First-principles data

Crystal & Case & Functional & Remark & Harmonic wavenumber (intensity-weighted mean) [cm-1] \\
\hline
(101) surface of α-cristobalite SiO2 with 4.9 NH2 groups per nm² & band of the rock of CH3 bonded to N (mixed with the rock of CH3 bonded to C; the higher in wavenumber of 2 such; 2 modes per cell) at the reacting site after the step N-H* + Hf(NEtMe)4 → N-Hf(NEtMe)3* + HNEtMe, cell covering 1.6 square nanometres & rev-vdW-DF2 & such values missed their lab check in r2SCAN+rVV10; one of several forms of this termination; the product may have lower forms & 1197 \\
otherwise hydrogen-saturated 2×1 silicon (001) surface & band of the bend of GeH bonded to three Si (2 modes per cell) at the reacting site before the step I* + H* → HI(g) (at facing atoms of two dimer rows (Si-I and Ge-H)), cell covering 2.4 square nanometres & rev-vdW-DF2 & - & 539 \\